DFT results

1. SrLiCuO2 (space group P-4m2), 2 + 2 superlattice: HSE06 calculated energy band gap 3.30 eV
2. Pt5Ru (space group Cmmm): r2SCAN formation energy from the elements 0.02 eV per atom
3. PbSeTeZn, two-dimensional structure: v2-sregTM (remark: doubtful) IP 5.76 eV
4. Bi2Po2S, two-dimensional structure, bilayer, 0° twist, Po atop S: HSE06+D3 lattice parameter a 4.292 angstrom, mean distance to the closest neighbouring atom 3.040 angstrom, thickness excluding van der Waals radii 17.29 angstrom, spacing d between monolayer centers in the bilayer 10.19 angstrom
5. tetragonal rutile tin(IV) oxide: SCAN+rVV10 directionally averaged hole effective mass (harmonic mean) 1.410 mₑ
6. MoPd2 (space group I4/mmm): r2SCAN+SOC volume 14.9 Å^3/atom
7. LaYMgGa (space group P4mm): r2SCAN density of states within about 0.4 eV of the Fermi energy 0.712 states/eV per atom
8. TiCu3 (space group Pmmn): LDA density of states within about 0.4 eV of the Fermi energy 0.595 states/eV per atom
9. Co2CuFe3Ir2 (space group P4mm), 1:1 superlattice: r2SCAN calculated energy band gap 0.00 eV
10. S2Se2TiZr (space group Cm), 1:1 superlattice: HSE06+D3(BJ) calculated energy band gap 0.47 eV
11. PtW (space group Pmma): SevenNet-0 (machine-learned potential) formation energy from the elements -0.35 eV per atom
12. AlMg4Y6Zn (space group P2/m), 1:1 superlattice: HSE06 calculated energy band gap 0.00 eV
13. FePt2W (space group P4/mmm): mBEEF density of states within about 0.4 eV of the Fermi energy 0.524 states/eV per atom, spin polarization around the Fermi energy -25.74 %, largest local magnetic moment (spin contribution) 3.210 μB
14. BaCu2In2Mg4Sr (space group P4mm), 2:2 superlattice: r2SCAN density of states within about 0.4 eV of the Fermi energy 0.629 states/eV per atom
15. Co2RuW (space group Pmm2), 1:1 superlattice: LDA calculated energy band gap 0.00 eV
16. AgMgSr2 (space group P21/m): vdW-DF-cx density of states within about 0.4 eV of the Fermi energy 0.767 states/eV per atom